First-principles data

SiH2I2 adsorbed on Si-terminated ZrSi2(021) (axes c < a < b) by r2SCAN+rVV10//rev-vdW-DF2 (remark: the same calculation in rev-vdW-DF2 missed its lab check; some starts fell apart, so it may be short-lived) -> surface binding energy of the adsorbate, E_b (negative if bound) -0.65 eV, formation energy relative to HI(g), SiH₄(g) and H₂(g) -2.05 eV
MoF₆ on an AlN(0001) slab with NH₂ on three out of four top Al atoms and NH₃ on the others, 1.00 intact molecules per nm² by RPBE-D3//r2SCAN+rVV10 (remark: not checked against measurements; the gap nearly closes, so it's sensitive to the cell and method; the slab has an unscreened polarization field) -> adsorption energy, negative when adsorption is favourable -0.59 eV
NH₂ on Si(111) whose top Si atoms each carry one H, 0.87 intact molecules per nm² by ωB97M-V//r2SCAN+rVV10 (remark: not checked against measurements; at best metastable, as a reacted form is lower in r2SCAN+rVV10; a bond of the surface opens) -> adsorption energy, negative when adsorption is favourable -1.18 eV
NH₃ adsorbed on the Mo(110) surface precovered with 8.0 × 10^14 O atoms/cm², supercell area of 1.12 nm² by rev-vdW-DF2 (remark: this method missed its lab check on clean surfaces) -> surface binding energy of the adsorbate, E_b (negative if bound) -1.16 eV, adsorption energy relative to that on the clean surface (positive = destabilized) -0.04 eV
SiMe3F adsorbed on amorphous Al2O3 with 7.2 OH per nm², coverage 0.90 per nm², intact by RPBE-D3//r2SCAN+rVV10 (remark: not checked against measurements; one small patch, and a learned potential made the glass; the surface is metastable, as it has a lower form) -> adsorption energy, negative when adsorption is favourable -0.69 eV
CO₂ adsorbed on the Al/Ir termination of IrAl(110) by r2SCAN+rVV10//rev-vdW-DF2 (remark: the same calculation in rev-vdW-DF2 missed its lab check) -> surface binding energy of the adsorbate, E_b (negative if bound) -0.68 eV, formation energy relative to H₂O(g), CH₄(g) and H₂(g) 1.65 eV
AlMe2Cl adsorbed on a free monolayer of WSe2, 0.66 intact molecules per nm² by r2SCAN+rVV10 (remark: not checked against measurements; counts from the monomer, though the vapour can be largely dimers) -> adsorption energy, negative when adsorption is favourable -0.57 eV
BCl₃ on a single free h-BN sheet, 0.74 intact molecules per nm² by HSE06-D3//r2SCAN+rVV10 (remark: not checked against measurements) -> adsorption energy, negative when adsorption is favourable -0.39 eV
Mo(NtBu)2(NMe2)2 adsorbed on amorphous SiO2 with 4.1 OH per nm², coverage 0.34 per nm², intact by r2SCAN+rVV10 (remark: this method missed its lab check; one small patch, and a learned potential made the glass; the surface is metastable, as it has a lower form; at best metastable, as a reacted form is lower in r2SCAN+rVV10) -> adsorption energy, negative when adsorption is favourable -1.36 eV
CH₄/OH:4H-SiC(0001), with each top-layer Si bonded to a single OH, 1.02 intact molecules per nm² by r2SCAN+rVV10 (remark: not checked against measurements; an idealized termination) -> adsorption energy, negative when adsorption is favourable -0.13 eV
atomic Cl adsorbed on Ni-terminated δ-Ni2Si(100) (axes b < a < c) by r2SCAN+rVV10//rev-vdW-DF2 (remark: the same calculation in rev-vdW-DF2 missed its lab check) -> surface binding energy of the adsorbate, E_b (negative if bound) -3.69 eV, formation energy w.r.t. HCl(g) + H₂(g) -1.42 eV
SiCl3OC(CH3)(CHC(CH3)(O)) adsorbed on Ru/Si-terminated CsCl-type RuSi(110) by rev-vdW-DF2 (remark: this method missed its lab check; a lower, chelated state may have been missed) -> surface binding energy of the adsorbate, E_b (negative if bound) -1.19 eV, formation energy w.r.t. CH₄(g), H₂O(g), SiH₄(g), HCl(g) and H₂(g) 1.32 eV